Calculated properties

According to r²SCAN+rVV10, Ba1 La1 Pd1 S3 (Cmcm) has a band centre from the Fermi level (filled shells, Pd 4d) of -2.39 eV, an electrons per atom (filled shells, S 3p) of 4.9 and a band centre from the Fermi level (filled shells, S 3p) of -2.56 eV. At the r2SCAN level, Th2NbB6C3 (P6/mmm) shows a band centre from the Fermi level (filled shells, B 2p) of -5.15 eV, an electrons per atom (filled shells, C 2p) of 3.2 and a band centre from the Fermi level (filled shells, C 2p) of -4.69 eV. At the r2SCAN level, Ce2 Li1 Ni1 S5 (Cmc2₁) shows a band centre from the Fermi level (filled shells, S 3p) of -2.82 eV. At the r²SCAN+rVV10 level, Bi2 Cd1 U1 (P4/mmm) shows a band centre from the Fermi level (filled shells, Bi 6s) of -11.09 eV, an electrons per atom (filled shells, Bi 6p) of 3.4 and a band centre from the Fermi level (filled shells, Bi 6p) of -2.79 eV. According to r²SCAN+rVV10, La4BiSbS2 (P2/m) has a band centre from the Fermi level (filled shells, Bi 6p) of -2.14 eV, an electrons per atom (filled shells, Sb 5s) of 1.5, a band centre from the Fermi level (filled shells, Sb 5s) of -9.07 eV, an electrons per atom (filled shells, Sb 5p) of 3.7, a band centre from the Fermi level (filled shells, Sb 5p) of -2.25 eV and an electrons per atom (filled shells, S 3p) of 4.6. According to r²SCAN+rVV10, Bi2 Cs1 Tl5 (Immm) has a band centre from the Fermi level (filled shells, Bi 6s) of -10.48 eV, an electrons per atom (filled shells, Bi 6p) of 3.3 and a band centre from the Fermi level (filled shells, Bi 6p) of -2.05 eV. At the r²SCAN+rVV10 level, Y6Te5S (C2/m) shows a band centre from the Fermi level (filled shells, S 3p) of -5.63 eV. According to r²SCAN+rVV10, Cu1 La2 Se4 (P2₁/m) has a band centre from the Fermi level (filled shells, Se 4p) of -3.32 eV. According to r²SCAN+rVV10, La1 Sb1 Te1 (I4/mmm) has a band centre from the Fermi level (filled shells, Sb 5p) of -2.43 eV, an electrons per atom (filled shells, Te 5s) of 1.7, a band centre from the Fermi level (filled shells, Te 5s) of -10.46 eV, an electrons per atom (filled shells, Te 5p) of 4.5 and a band centre from the Fermi level (filled shells, Te 5p) of -2.13 eV. According to r²SCAN+rVV10, CaInSb (I4/mmm) has a band centre from the Fermi level (filled shells, Sb 5p) of -1.99 eV. At the r2SCAN level, Am2 Ba1 S5 Zn1 (I4/mcm) shows a band centre from the Fermi level (filled shells, Am 5f) of -0.81 eV, an electrons per atom (filled shells, S 3p) of 4.8 and a band centre from the Fermi level (filled shells, S 3p) of -2.46 eV. At the r2SCAN level, C2 Co1 Pa2 (I4/mmm) shows a band centre from the Fermi level (filled shells, C 2p) of -2.88 eV.